Computed values

Y-Ta co-doped m-ZrO₂ (P21/c), 3.12 cat% Y and 3.12 cat% Ta, relaxed lattice parameters and positions (zero stress), one Zr₃₀YTaO₆₄ SQS, no configurational averaging by r2SCAN+rVV10 (remark: not checked against measurements) -> energy difference from the polar Pca2_1 phase, E − E(Pca2_1) -31.6 meV per formula unit
fluorinated silicate glass (SiOF) containing 7 at.% F (Si₃₆F₈O₆₈ cell), reaction Si-O + H2O → Si-OH + H-O of one molecule with one Si-O bond, a single typical 1.63 Å bond between the attacked Si (bound to 4 O) and the leaving O (bound to 2 Si, bond angle 130°) by r2SCAN+rVV10 (remark: not checked against measurements; the glass is a bond-switching model) -> insertion energy of the intact molecule from the gas phase to a site beside the bond in the empty glass 0.25 eV
gas-phase reaction Sc(SiMe3)Cl2 → ScCl2 + SiMe3 by ωB97M(2)//PBE0-D3(BJ) (remark: not checked against measurements) -> enthalpy of bond dissociation at 298 K 214.7 kJ/mol
the gas-phase reaction LaCl3(PH3) → LaCl3 + PH3 by PBE0-D3(BJ) -> length of the La-P bond to the dissociating ligand before dissociation 3.083 Å, sum of Wiberg-Mayer bond orders to the leaving ligand 0.46, relaxed bond stiffness (inverse compliance) of the bond being cleaved 40 N/m, Bader fragment charge of the leaving ligand before dissociation 0.10 e, De (frozen fragment geometries) 78 kJ/mol
gaseous Me2CO, name: acetone by r2SCAN-D4//ωB97X-D3(BJ) -> adiabatic ionization energy 9.30 eV
Si dangling bond with three Si back-bonds in the near-interface region of Si(001) covered by SiO₂, model 3, 0.8 Å into the Si from interface 2, total charge -1, reaction: Si-H + H in a bond of the channel → bare Si + H2 by r2SCAN + transition-state theory with a kT/h prefactor (remark: one path at one site in one model; the bonds that change differ from those named; the products have a lower arrangement; the same calculation in HSE06 missed its lab check) -> base-10 logarithm of the reverse rate constant (s⁻¹) including zero-point energy at 125 °C 8.7, base-10 logarithm of the reverse rate constant (s⁻¹) including zero-point energy at 400 °C 10.6
gas-phase ion-pair formation e⁻ + AcOnBu → CH3CH2CH2CH2O⁻ + CH3CO⁺ + e⁻, parent molecule: butyl acetate by ωB97M-V//ωB97X-D3(BJ) (remark: not checked against measurements) -> thermodynamic energy threshold E_thr at 0 K 9.45 eV
polar orthorhombic (Pca21) ZrO2 with Ge on 12.5% of the cation sites, with the dopants filling adjacent cation planes in turn, normal to the polar phase's a axis, stress-free, Zr28Ge4O64 cell, uniform polarization reversal through the tetragonal structure by r2SCAN+rVV10 -> average anion displacement relative to the cations 0.408 Å, effective charge of an anion over its travel -1.91 e
vacant Si site at the Ca-terminated (010) facet of CaSi (structure type CrB), lowest-energy termination, no surface reconstruction by r2SCAN (remark: this method missed its lab check on pure metals' adatoms; uses lower magnetic states in which it wasn't relaxed) -> barrier height for migration along the [001] direction 2.06 eV, activation energy Q for [001] diffusion, formation plus migration, at exact stoichiometry and 300 °C 3.11 eV, migration barrier across [001] 3.22 eV, Ea of diffusion ⊥ [001], formation energy included, stoichiometric crystal at 300 °C 4.27 eV
N vacancy near the interface of Si₃N₄ on polar GaN surfaces, 3.9 Å deep in GaN from interface 1, the Ga-polar (0001) face of GaN in contact with Si₃N₄, 4-fold Ga coordinated by HISS (remark: one site in one model; a metastable level in HSE06; the same calculation in HSE06 missed its lab check) -> thermodynamic charge transition level ε(+3/+2) referenced to the GaN valence band maximum 0.91 eV, thermodynamic charge transition level ε(+2/+1) referenced to the GaN valence band maximum 0.83 eV
B at the [11̄00](112̄4) STGB in hcp Ru (tilt axis [11̄00], boundary plane (112̄4)), solute concentration at the boundary of 1 atom/0.65 nm² by RPBE (remark: only its sign in r2SCAN was checked against measurements) -> change in ideal work of separation per segregant atom, Rice-Wang thermodynamic model, segregant remaining at its as-fractured site (negative if embrittling) 0.41 eV
gaseous ZrCl2(OSiMe3), name: dichloro(trimethylsiloxo)zirconium by ωB97M-V//ωB97X-D3(BJ) (remark: not checked against measurements) -> electron affinity E(optimized neutral) − E(optimized anion) 1.08 eV
clean silicon (001) surface with a 2×1 reconstruction, reaction SiH2Cl2(g) → SiHCl2* + H* (dissociative adsorption) at facing atoms of two dimer rows (bare Si and bare Si), cell cross-section 2.36 nm² parallel to the surface by r2SCAN+rVV10 (remark: a state with two lone dangling bonds may have a lower, spin-polarized form) -> zero-point energy correction to the reaction energy from the separated reactants to the product 0.02 eV
adsorbed atomic F on clean monoclinic HfO₂(1̄11), θ = 0.76 nm⁻² by r2SCAN+rVV10 -> E_def(surface) 2.26 eV, interaction energy between the distorted adsorbate and distorted surface -5.48 eV, nonlocal dispersion contribution to the adsorption energy -0.13 eV, change in zero-point energy upon adsorption 0.05 eV, highest harmonic ν̃ of the adsorbate 462 cm-1
gas-phase dissociative electron attachment e⁻ + FeMe2 → FeMe + CH3⁻ by CCSD(T)//ωB97X-D3(BJ) (remark: not checked against measurements; spin-contaminated) -> thermodynamic energy threshold E_thr at 0 K 2.70 eV
a-WO₃ surface (4.1 OH nm⁻²) representing the native oxide of tungsten, bis(tert-butylimido)bis(dimethylamido)molybdenum adsorbed, 10 Pa gas pressure, 1.46 nm² cell by transition-state theory on rev-vdW-DF2//r2SCAN+rVV10 (remark: not checked against measurements; one patch of a glass that a learned potential made) -> log10 of the equilibrium fractional coverage by the intact molecule at 250 °C, ignoring reactions -7.6
hydrogen transfer from adsorbed CH₃CHCH₂ to the N-terminated ε-TaN(101̄1) surface to form adsorbed CH₃CHCH by r2SCAN+rVV10//rev-vdW-DF2 (remark: the same calculation in rev-vdW-DF2 missed its lab check) -> ETS − EIS, with the adsorbed reactant as initial state 0.86 eV, transition-state energy relative to the gas-phase reactant -1.52 eV
amorphous InGaZnO_x (In/Ga/Zn molar ratio 1/1/2), Ga atom (bonded to 4 O at 1.80 to 1.88 Å), defect-free quenched configuration #4 by HSE06 on r2SCAN geometries (remark: such values missed their lab check; a learned potential made the glass) -> ⁷¹Ga NMR quadrupolar coupling parameter C_Q -14.5 MHz
InGaZnO₄ (amorphous), Zn atom (bonded to 4 O; 3.67 Å from the defect) at interstitial H (charge +1; as a hydroxyl; nearest metals In at 2.4 Å, In at 2.7 Å, Zn at 2.8 Å, Ga at 2.8 Å and In at 2.9 Å) by HSE06 on r2SCAN geometries (remark: such values missed their lab check; a learned potential made the glass) -> nuclear quadrupole coupling constant C_Q of ⁶⁷Zn 20.1 MHz
surface reaction AlF₂I_ads → AlF₂_ads + I_ads on NiAl(110), Al/Ni termination by rev-vdW-DF2 (remark: this method missed its lab check) -> transition-state energy relative to the gas-phase reactant -1.93 eV
Co/Si-terminated CoSi(100) with adsorbed cyclo-CH(Si)CHCHCHCH by optB88-vdW//rev-vdW-DF2 (remark: the same calculation in rev-vdW-DF2 missed its lab check) -> E_form (ref. SiH₄(g), CH₄(g), H₂(g)) 4.67 eV
post-reaction complex of the ligand exchange NbBr₅ + Zn(C₂H₅)₂ → Nb(C₂H₅)Br₄ + Zn(C₂H₅)Br in the gas phase, multiplicity: singlet by ωB97M-V//ωB97X-D3(BJ) (remark: not checked against measurements) -> ΔH_298 with respect to the isolated reactants -129.0 kJ/mol
amorphous Si₃N₄ with 4.3 NH₂ and 4.3 NH per 100 Å² of surface, reaction Ru(dmbd)(CO)3 → RuC9H10O3(NH2)* (in which the surface's Si-N bond parts, with what it took from the surface in brackets; Ru(dmbd)(CO)3 = tricarbonyl(2,3-dimethylbutadiene)ruthenium) at a full inhibitor layer of butanal (bound by butanal → C4H8O*; 0.9 per nm²), cell footprint 1.16 nm² by rev-vdW-DF2//r2SCAN+rVV10 (remark: not checked against measurements; its edge-sharing tetrahedra may be unusually reactive; one patch of a glass that a learned potential made; the slab has a lower form) -> transition-state level, with the zero of energy at the separated reactants 0.60 eV, Ea from the adsorbed state 1.30 eV, change in transition-state energy on inhibition, inhibited minus uninhibited, most favourable site on each surface -0.40 eV, energy change of reaction from isolated reactants to adsorbed products 0.14 eV
ordered Hf₀.₅Zr₀.₅O₂ (Cmmm), Br substituting for O, Wyckoff site 4g with 1 Hf and 2 Zr neighbors at an average distance of 2.10 Å by r2SCAN with HSE06 band edges + a polaron self-interaction correction (remark: the host's gap may be too narrow; this method missed its lab check) -> (0/+) CTL above the VBM 4.64 eV, (0/+) CTL below the CBM 0.66 eV